{"compound": "tetragonal TaCaGe", "space_group": "P4/nmm", "system": "neutral C interstitial (C_i), 24-atom cell, from the pure elements", "method": "SevenNet-0 (machine-learned potential)", "formation energy [eV]": -0.46}